Computed values

wurtzite ZnO doped with Ti (4.17% of cation sites), charge-compensated by cation vacancies (4.17% of cation sites), relaxed lattice parameters and positions (zero stress), one Zn$_{44}$Ti$_{2}$O$_{48}$ SQS, no configurational averaging
functional: DFT-LDA
remark: the same calculation in r2SCAN+rVV10 missed its lab check
ε$_{xx}$^∞ (x ⊥ c): 4.76
high-frequency relative permittivity ε$_{∞}$ along c: 4.83